Simulation summary

[PBEsol, with HSE06's band energies] TlLaSe2 (R-3m), carriers: holes: full-matrix-element hole mobility along the axis where it is largest = 110 cm² V⁻¹ s⁻¹, μh ⊥ c (tetragonal, trigonal or hexagonal) = 85 cm² V⁻¹ s⁻¹, c-axis hole mobility (tetragonal, trigonal or hexagonal crystal) = 110 cm² V⁻¹ s⁻¹, hole mobility weighted by the density-of-states effective mass to the power 3/2 = 17 cm² V⁻¹ s⁻¹, momentum scattering time of holes = 18 fs, p-type Seebeck coefficient magnitude predicted by that model for 10¹⁸ carriers/cm³ = 340 uV/K
[optB86b-vdW] HfSe3 (P2_1/m): cell volume per atom = 23 Å³/atom
[DFT-HSE06] NiGeS (Pbca): computed minimum direct band gap = 0.49 eV
[DFT-PBEsol] Ca6CBi2 (Fm-3m), temperature: 300 (remark: without scattering by electrons): largest principal value of the PBEsol BTE lattice thermal conductivity tensor at room temperature = 2.36 W m-1 K-1, average lattice thermal conductivity of the isotopically pure crystal at room temperature (BTE, PBEsol) = 2.38 W m-1 K-1, κL along a at room temperature (PBEsol, phonon BTE) = 2.36 W m-1 K-1, κL along b at room temperature (BTE, PBEsol) = 2.36 W m-1 K-1, lattice thermal conductivity κl parallel to c at room temperature from Boltzmann transport calculations with the PBEsol functional = 2.36 W m-1 K-1
[DFT-r2SCAN] ScHf3B8 (P6/mmm), (30-31) surface: surface energy γ = 3.4 J/m^2
[DFT-r2SCAN] KNbS2 (P21/m): elastic shear modulus = 40 GPa, E = 99 GPa
[r²SCAN+rVV10] Th2SnN2 (I4/mmm): maximum local moment m_max = 0.08 μ_B, saturation magnetization = 0.02 T, modulus of the electron spin polarization P(EF) = 43 %
[B3LYP] Ca2TiO4 (I4/mmm): magnetic moment = 0.0 Bohr magnetons per atom